Calculated properties

Compound, Symmetry, Case, Functional, Remark, Result
reaction TiBr4* + Si* → TiBr3* + SiBr* on Si-terminated C49-TiSi2(021) (axes a < c < b), -, -, harmonic transition-state theory on RPBE//rev-vdW-DF2, "the path may rise further; only an estimate, as no saddle converged", "common logarithm of the rate constant of the forward reaction in s⁻¹ per site, at 200 °C and unit coverages 9.1; common logarithm of the rate constant of the forward reaction in s⁻¹ per site, at 300 °C and unit coverages 9.7; common logarithm of the rate constant of the forward reaction in s⁻¹ per site, at 400 °C and unit coverages 10.0"
H-terminated Si(111), -, "reaction SiH3(g) + H* → SiH4(g) (abstraction by a radical) at a surface Si atom, 1.15 nm² supercell", HSE06-D3(BJ)//r2SCAN+rVV10, "its k-points omit Γ, so the gap may be too wide", "calculated E_gap (thin slab, incl. surface states, before reaction) 1.68 eV; ε_HOMO of the starting slab relative to the vacuum level -5.24 eV; E_LUMO of the slab vs. vacuum (before the step) -3.56 eV; calculated band gap of the thin slab after the reaction step (surface states included, any gas-phase product removed) 1.43 eV; highest occupied level of the slab relative to the vacuum level after the reaction and removal of any gaseous product -5.24 eV; lowest unoccupied energy level of the product slab with respect to vacuum, without any gaseous by-product -3.81 eV"
"C11b WSi₂ grain boundary (asymmetric, 70°, planes (1 1̄ 0)/(5 1̄ 1̄2))", -, -, r2SCAN meta-GGA, -, Vxs/A 0.18 Å; shortest Si–Si interatomic distance 2.37 Å; nearest-neighbour Si–W spacing (minimum) 2.45 Å; shortest W–W interatomic distance 2.70 Å
silicon carbide (SiC), F4̄3m, "(111) surface plane, asymmetric 20.1 Å slab cleaved across an interlayer gap of 1.89 Å to expose silicon and carbon faces, positions optimized in the 1×1 cell, carbon face, C atom nearest the vacuum", r2SCAN meta-GGA, may depend on the slab's thickness, out-of-plane displacement Δz from the bulk site (positive outward) -0.16 Å; in-plane displacement from the bulk position 0.00 Å; net Bader charge -2.20 e; nearest C–Si separation 1.827 Å; local magnetic moment 0.43 μ_B
"freestanding (001)-oriented HfO₂ thin film 6 cation layers thick, cut from the ferroelectric orthorhombic Pca2_1 phase", -, "bulk P ∥ c, 1 HCl/face taken up in a 26 Å² cell, P+ and P− faces as cut", r2SCAN on r2SCAN+rVV10 geometries, "not checked against measurements; the film left that phase as it relaxed, and what it became depends on the search", "surface excess energy per unit area relative to the parent crystal and gaseous HCl at 0 K, averaged over both sides 0.359 J/m^2; ΔE vs. bulk m-phase (P21/c) and free HCl at 0 K 159.6 meV per cation"
single Cs atom on suspended single-layer 1H-TaS₂ with one V_S in the top face, -, adsorption site on approach from below, rev-vdW-DF2, -, "QTAIM charge of Cs 0.89 e; Hirshfeld spin population of Cs, N↑ − N↓ 0.00 μ_B; N↑ − N↓ 0 μ_B; minimum Cs–S separation 3.30 Å"
SiH₃CH₂CHCH₂ adsorbed on the Co/Si termination of CoSi(100), -, -, rev-vdW-DF2, "some starts fell apart, so it may be short-lived", "ΔE_ZPE upon adsorption 0.02 eV; total net Bader charge summed over the adsorbate atoms -0.21 e; adsorbate-induced work function change, one adsorbate per 1.17 nm² -0.28 eV; highest-frequency harmonic mode of the adsorbate 3080 cm⁻¹"
amorphous InGaZnO4 of low density (5.24 g/cm³), -, "Zn atom (neighbours O at 1.93, 1.94 and 1.99 Å; H at 1.72 Å; nearest metal Zn at 2.88 Å; 1.72 Å from the defect) at an O vacancy holding two H (charge 0; as two H on metals; the missing O was bonded to 2 In and 2 Zn; nearest metals Zn at 2.1 Å, In at 2.2 Å, Zn at 2.6 Å, In at 3.2 Å and Ga at 3.4 Å)", HSE06 on r2SCAN geometries, such values missed their lab check; a learned potential made the glass; includes a lasting rearrangement of the glass, ⁶⁷Zn quadrupole coupling C_Q (eQV_zz/h) 16.5 MHz; asymmetry ηQ of the quadrupole coupling tensor 0.85
charge-compensated Ba-doped tetragonal Hf₀.₅Zr₀.₅O₂ (P42/nmc) with Ba on 9.38% of cation sites and vacancies on 4.69% of O sites, -, "unstressed, disorder represented by a single Zr₁₅Hf₁₄Ba₃O₆₁ quasirandom cell", HSE06 hybrid DFT, "not checked against measurements; the tetragonal cell is distorted, and is tetragonal only on average", average high-frequency dielectric constant ε∞ 4.44
Σ89 (850)[001] symmetric tilt grain boundary in fcc Rh, -, -, r2SCAN + Landauer transport, this method missed its lab check; may not be converged, area-normalized resistance 0.313 fΩ m²; electron reflection coefficient R (mean) 42.3 %; G/A (Landauer) 1.351 ×10¹⁵ S/m²
surface reaction CCC_ads → C2_ads + C_ads over Mo(110), -, -, harmonic transition-state theory on r2SCAN+rVV10//rev-vdW-DF2, the same calculation in rev-vdW-DF2 missed its lab check on barriers, log10 k_fwd (s⁻¹) at 200 °C 3.7; log10 k_fwd (s⁻¹) at 300 °C 5.4; log10 k_fwd (s⁻¹) at 400 °C 6.5; base-10 logarithm of the per-site reverse rate constant in s⁻¹ at 300 °C and unit coverages -2.4
a-InGaZnO (In:Ga:Zn = 10:1:1), -, "O atom (neighbours In at 2.16 Å (which has 6 O), In at 2.19 Å (5 O), In at 2.21 Å (5 O), In at 2.41 Å (6 O); 1.77 Å from the defect) at an O vacancy (charge +2; the missing O was bonded to 3 In; nearest metals In at 1.7 Å, In at 2.3 Å, In at 2.4 Å, In at 3.1 Å and In at 3.3 Å)", LAK on r2SCAN geometries, such values missed their lab check; a learned potential made the glass; includes a lasting rearrangement of the glass, electric quadrupole coupling constant C_Q of the O-17 nucleus 2.51 MHz; asymmetry ηQ of the quadrupole coupling tensor 0.78
surface reaction Al(CH₃CH(CH₂)CH₃)F₂(ads) → Al(CH₃CH(CH₂)CH₃)F(ads) + F(ads) on Al-terminated γ-TiAl(110), -, -, r2SCAN+rVV10//rev-vdW-DF2, this method puts whole depositions too far uphill; the slab's lower magnetic state isn't used, "surface reaction energy ΔE, each adsorbate in its own cell 0.51 eV"
ordered Ge₀.₂₅Si₀.₇₅, P4̄m2, "Ru replacing Si (Ru_Si), ordered alloy, Wyckoff position 1c coordinated by 4 Si atoms at 2.36 Å on average", r2SCAN meta-GGA, "may be far off, from a poor partition", QTAIM charge of the Ru atom with the defect in the 0 charge state -1.30 e
"Si₂₈B₆P₄O₇₅ glass (a borophosphosilicate with Si, B and P in the atomic proportions 14:3:2)", -, "one Xe atom, bottleneck in one cell, ring of 7 Si + 1 B + 3 P + 11 O, center 2.22 Å from the closest atom of the pristine glass, closest contact d(Xe–O) = 2.84 Å", r2SCAN+rVV10, the glass is a bond-switching model, diffusion jump length λ 3.8 Å; maximum net host-atom displacement Δr_max for the jump 0.9 Å; energy barrier for that single jump from its higher-energy side at coarser settings 0.49 eV; saddle-point energy of that single hop relative to its lower-energy endpoint (lower-precision settings) 1.06 eV
aqueous cleavage of the Si-O bond of Si(OSi(OH)3)2F-OSi(OH)3 (a cluster model of SiO2) by OH⁻, -, "associative attack at 1 molar etchant, with 3 more water molecules included explicitly", B3LYP-D4/C-PCM, this method missed its lab check, ΔG(lower → upper point) at T = 25 °C using the barrier-determining pair from ωB97M-V 71.5 kJ mol⁻¹
molybdenum cobalt boride (MoCoB), Pnma, "r2SCAN-relaxed structure, b < a < c", r2SCAN meta-GGA, -, "ballistic-limit conductance per cross-sectional area, current crossing the (111) plane 0.238 ×10¹⁵ S/m²"
gas-phase reaction Zr(OEt)4 + H2S → Zr(OEt)3(SH) + EtOH, -, -, PBE0-D3(BJ), not checked against measurements; the saddle lies below the separated products; the barrier from the reactants' complex may be much higher, "HTS − ΣH(separated reactants) at 298 K, one step -1.2 kJ mol⁻¹; entropy of the transition state relative to the separated reactants at 298 K and 1 bar, single step -160 J/(mol K)"
amorphous In-Ga oxide (In:Ga = 3:1), -, "O atom (bonded to 3 In at 2.06 to 2.14 Å), defect-free, quenched sample 3", r2SCAN meta-GGA, such values missed their lab check; a learned potential made the glass, electric quadrupole coupling constant C_Q of the O-17 nucleus 3.73 MHz; asymmetry ηQ of the quadrupole coupling tensor 0.62
a-InGaZnO (In:Ga:Zn = 4:2:3), -, "Zn atom (bonded to 4 O; 3.92 Å from the defect) at interstitial H (charge -1; as a hydroxyl; nearest metals Zn at 2.4 Å, Zn at 2.4 Å, Ga at 2.5 Å, Zn at 2.6 Å and Ga at 2.8 Å)", HSE06 on r2SCAN geometries, "such values missed their lab check; a learned potential made the glass; it may ionize in a larger cell; metals trap two of the electrons, and in HSE06 such forms are almost never as stable as charge +1", ⁶⁷Zn quadrupole coupling C_Q (eQV_zz/h) 20.1 MHz
silver (Ag), Fm3̄m, "unsupported (111) film with a thickness of 4.03 nm, made, 17 ML, T = 300 K, I ∥ [101̄]", r2SCAN meta-GGA, not checked against measurements, ballistic Landauer conductance per width 46.3 G₀/nm; Sharvin conductance per unit cross section GSh/A 0.890 ×10¹⁵ S/m²; ratio of ballistic conductance per cross-sectional area to that of the bulk 0.981; CRTA conductivity divided by the bulk value at identical τ 0.941
SiH₄* + Br* → SiH₃* + HBr* on Si-terminated tetragonal MoSi₂(112), -, -, RPBE//rev-vdW-DF2, -, Ea relative to separately adsorbed reactants 1.53 eV
Co impurity at the Σ7 (321)[1̄11] symmetric tilt grain boundary of face-centered cubic Cu, -, "X_Cu substitutional at the GB, distance to GB plane 3.4 Å, one X atom per 0.96 nm²", r2SCAN meta-GGA, this method missed its lab check, E_seg relative to a substitutional site in bulk Cu (negative if bound) -0.01 eV
free-standing rutile (P42/mnm) SnO₂(101) slab with 5 cation layers, -, clean surface, r2SCAN+rVV10, not checked against measurements, surface stress component parallel to the 4.75 Å lattice vector (positive = tensile) 2.85 N/m; in-plane surface stress normal to the 4.75 Å lattice vector (positive = tensile) 3.12 N/m; magnitude of the surface shear stress along the 4.75 Å cell edge 0.00 N/m
an extra Mg atom in amorphous GeO2, -, "charge 0, mean over cells' lowest sites", HSE06 on r2SCAN geometries, not checked against measurements; a learned potential made the glass, solution energy relative to an isolated Mg atom -4.49 eV
ordered Ga₀.₁₂₅Al₀.₈₇₅N, Cm, "B replacing N (B_N), chemically ordered alloy, 4b position with a first shell of 3 Al and 1 Ga at a mean radius of 1.90 Å", DD-RSH-CAM, -, charge-state transition level (3+/4+) referenced to the VBM 2.00 eV; charge-state transition level (3+/4+) under the CBM 3.99 eV; charge-state transition level (0/+) referenced to the VBM 2.34 eV; charge-state transition level (0/+) under the CBM 3.64 eV; charge-state transition level (-/0) referenced to the VBM 3.31 eV; charge-state transition level (-/0) under the CBM 2.68 eV
Al-doped HfO2/SiO2 on Si(001), -, O atom (bonded to 2 Si at 1.60 to 1.67 Å with an angle of 137°; 3.2 Å from the defect's centre; 1.0 Å into the amorphous SiO2 from the Si/SiO2 interface at the channel's lower face) at a Si dangling bond (backed by three Si) (charge -1; 0.4 Å into the Si from the Si/SiO2 interface at the channel's lower face) in a stack, r2SCAN ΔSCF on HSE06 geometries, atoms' shifts narrowly missed their lab check; one small model of the interface, O 1s BE shift vs. the same atom without the defect -0.51 eV
gas-phase reaction MoH2(EtCp)2 → MoH(EtCp)2 + H, -, -, ωB97M-V//PBE0-D3(BJ), not checked against measurements, ΔrH(298 K) 275.0 kJ mol⁻¹
interstitial H near the interface of Si3N4 on Si(001), -, "0.5 Å into the Si from interface 1, bonded to 1 N at charge +1, bonded to 1 Si at charge -1, Fermi level at the VBM of Si, against H2 molecules", HSE06 hybrid DFT, one site in one model; its depth differs with its charge; not checked against measurements, defect formation energy in charge state +1 -0.39 eV; defect formation energy in charge state -1 1.45 eV
isolated Sc⁰–Te⁰ atom pair, -, "most stable electronic state found, E = 0 for the dissociated atoms", scalar-relativistic ωB97M-V, not checked against measurements, pair interaction energy at an interatomic distance of 2 Å 0.241 eV; pair interaction energy at an interatomic distance of 2.2 Å -2.166 eV
gas-phase protolysis Ir(MeCp)(chd) + HCl → Ir(chd)Cl + MeCpH, -, "MeCpH: 1-methylcyclopentadiene, chd: 1,3-cyclohexadiene", transition-state theory with Eckart tunneling on ωB97M-V//ωB97X-D3(BJ), this method missed its lab check on rates, base-10 logarithm of the limiting high-pressure rate constant k∞ in cm³ molecule⁻¹ s⁻¹ at 100 °C -30.6; base-10 logarithm of the limiting high-pressure rate constant k∞ in cm³ molecule⁻¹ s⁻¹ at 200 °C -27.0; base-10 logarithm of the limiting high-pressure rate constant k∞ in cm³ molecule⁻¹ s⁻¹ at 300 °C -24.6; base-10 logarithm of the limiting high-pressure rate constant k∞ in cm³ molecule⁻¹ s⁻¹ at 400 °C -22.9
InF(NH₂)₂ → In(NH₂)₂ + F (gas phase), -, -, ωB97M-V//ωB97X-D3(BJ), not checked against measurements, bond dissociation energy at 0 K 4.92 eV